Simulation summary

Compound	System	Theory	Remark	Interatomic Ru-F distance in the activated complex (bond made by the reaction) [Å]	Ru-F separation at the saddle point (bond broken in the reaction) [Å]	Lower bound on the magnitude of the transition-state imaginary frequency [cm⁻¹]
RuAl(110), terrace coverage 9.0 F/nm²	etch step *RuF3 + *F → RuF4(g) (the Ru is an adatom, and takes F from the terrace), simulation cell with a 1.00 nm² cross-section parallel to the surface	r²SCAN+rVV10	other bonds change too; r2SCAN+rVV10's magnetism here may be an artefact; the saddle may be that of another motion	2.80	3.87	151